Computed values

[DFT-r2SCAN] low-density amorphous InGaZnO₄ (5.53 g/cm³), O atom (bonded to 1 In and 2 Ga; to 2 Ga and 1 Zn without the defect; 3.45 Å from the defect) at interstitial H (charge -1; as a hydroxyl; nearest metals Ga at 2.2 Å, Zn at 2.4 Å, In at 2.7 Å, Ga at 2.8 Å and Zn at 2.9 Å) (remark: not checked against measurements; a learned potential made the glass; metals trap two of the electrons, and in HSE06 such forms are almost never as stable as charge +1; includes a lasting rearrangement of the glass; without the cell's charged background, about 0.2 eV higher per unit of positive charge; with the core hole its sign may differ): initial-state oxygen 1s core-electron binding energy minus its mean value in the film without defects = -0.03 eV, defect-induced initial-state shift in the O 1s binding energy of the same atom = -0.27 eV
[PBEsol + harmonic transition-state theory on rescaled r2SCAN geometries and vibrations] excess hydrogen atom in a-Ti₃₅Si₂₂N₄₃, mean over cells, no tunneling (remark: not checked against measurements; for H in metallic glasses such barriers are mostly above the measured ones; a learned potential made the glass; may be off by several orders of magnitude): log₁₀ D (D in m²/s) at 25 °C = -26.8, log₁₀ D (D in m²/s) at 100 °C = -22.7, log₁₀ D (D in m²/s) at 400 °C = -15.3